Simulation summary

- tetragonal ordered ZrTa₁.₅Nb₀.₅N in P4mm, (001) in-plane biaxial strain of -1.6%: r²SCAN perpendicular strain ε⊥ along the (001) normal 1.504 %
- tetragonal TiFe₄Si₃ in P4/mmm, (001) in-plane biaxial strain of +2%: r²SCAN perpendicular strain ε⊥ along the (001) normal -1.040 %
- Ta2B in I4/mcm, +4.5% biaxial strain in the (001) plane: r²SCAN perpendicular strain ε⊥ along the (001) normal -2.655 %
- tetragonal Al₃CoPtRu in P4mm, (001) in-plane biaxial strain of -1.5%: GGA-PBEsol perpendicular strain ε⊥ along the (001) normal 1.285 %
- tetragonal PtCo₃Fe₃Mn in P4mm, (001) in-plane biaxial strain of -1%: GGA-PBEsol (remark: not the ground state) perpendicular strain ε⊥ along the (001) normal 1.164 %
- PtS in P42/mmc, +1.5% biaxial strain in the (001) plane: r²SCAN perpendicular strain ε⊥ along the (001) normal -1.163 %
- tetragonal Rh₂V₅Ta in P4̄m2, (001) in-plane biaxial strain of +1%: r²SCAN perpendicular strain ε⊥ along the (001) normal -0.577 %
- tetragonal Nb₅Te₂ in I4/mmm, (001) in-plane biaxial strain of -2%: r2SCAN+D3(BJ) perpendicular strain ε⊥ along the (001) normal 1.885 %
- Fe5RhPt2 in I4/mmm, -1% biaxial strain in the (001) plane: GGA-PBEsol perpendicular strain ε⊥ along the (001) normal 1.124 %
- monoclinic AgTe₂O₅ in C2/c, (001) in-plane biaxial strain of +1.6%: r2SCAN+D3(BJ) perpendicular strain ε⊥ along the (001) normal -1.409 %
- tetragonal Zn₃Pt₁₂Cr in P4/mmm, (001) in-plane biaxial strain of -1%: r²SCAN perpendicular strain ε⊥ along the (001) normal 1.206 %
- tetragonal ordered Ba₀.₅Sr₀.₅Co₂P₄ in P4/mmm, (001) in-plane biaxial strain of +3%: r²SCAN perpendicular strain ε⊥ along the (001) normal -1.863 %
- tetragonal Au₄ScCa₃ in P4/mmm, (001) in-plane biaxial strain of -1.5%: r²SCAN perpendicular strain ε⊥ along the (001) normal 1.564 %
- tetragonal CuIr₃Zr₂Si₄ in P4̄m2, (001) in-plane biaxial strain of +3%: r²SCAN perpendicular strain ε⊥ along the (001) normal -4.253 %
- tetragonal ordered Sn₀.₅Si₆.₅Pb in P4̄2m, (001) in-plane biaxial strain of +2.4%: r²SCAN perpendicular strain ε⊥ along the (001) normal -1.917 %
- tetragonal GaFeO₄ in I4₁md, (001) in-plane biaxial strain of +1.6%: r²SCAN perpendicular strain ε⊥ along the (001) normal -0.927 %
- Ru2CoPt4Cu in P4/mmm, -0.5% biaxial strain in the (001) plane: GGA-PBEsol perpendicular strain ε⊥ along the (001) normal 0.544 %
- tetragonal CrTi₂ in I4/mmm, (001) in-plane biaxial strain of +1.5%: r²SCAN perpendicular strain ε⊥ along the (001) normal -1.584 %
- tetragonal Al₃Co₆MoHf₂ in P4/mmm, (001) in-plane biaxial strain of +1.2%: GGA-PBEsol perpendicular strain ε⊥ along the (001) normal -1.118 %
- tetragonal Pt₃OsY₂Si₄ in P4̄m2, (001) in-plane biaxial strain of -2.4%: r²SCAN perpendicular strain ε⊥ along the (001) normal 2.646 %
- tetragonal TlPd₂Pt in P4/mmm, (001) in-plane biaxial strain of -0.8%: r²SCAN perpendicular strain ε⊥ along the (001) normal 1.236 %
- Y2Pt2In in P4/mbm, -1.5% biaxial strain in the (001) plane: r²SCAN perpendicular strain ε⊥ along the (001) normal 1.808 %
- tetragonal CoCr₈ in I4/mmm, (001) in-plane biaxial strain of +1.5%: r²SCAN (remark: doubtful) perpendicular strain ε⊥ along the (001) normal -0.911 %
- tetragonal Co₆BaAs₂ in P4/mmm, (001) in-plane biaxial strain of +2.4%: GGA-PBEsol perpendicular strain ε⊥ along the (001) normal -3.420 %
- tetragonal MnLi₂Cl₄ in I4̄2m, (001) in-plane biaxial strain of +2.4%: GGA-PBEsol perpendicular strain ε⊥ along the (001) normal -3.146 %
- HfFe2B2 in I4/mmm, +1.5% biaxial strain in the (001) plane: GGA-PBEsol perpendicular strain ε⊥ along the (001) normal -1.218 %
- CaFeNiSi2 in I-4m2, -3% biaxial strain in the (001) plane: r²SCAN perpendicular strain ε⊥ along the (001) normal 2.604 %
- Y3ZnGa2 in I4/mmm, -3% biaxial strain in the (001) plane: r²SCAN perpendicular strain ε⊥ along the (001) normal 3.918 %
- tetragonal GaCo₂Mn₄Si in P4̄m2, (001) in-plane biaxial strain of -1.2%: GGA-PBEsol (remark: doubtful) perpendicular strain ε⊥ along the (001) normal 1.461 %
- tetragonal CrRaS₂ in P4/nmm, (001) in-plane biaxial strain of +3%: GGA-PBEsol perpendicular strain ε⊥ along the (001) normal -1.006 %
- tetragonal VZr₈ in I4/mmm, (001) in-plane biaxial strain of +1.5%: r²SCAN perpendicular strain ε⊥ along the (001) normal -1.271 %
- tetragonal Rh₂CoFe₅ in I4/mmm, (001) in-plane biaxial strain of -1.5%: GGA-PBEsol perpendicular strain ε⊥ along the (001) normal 1.765 %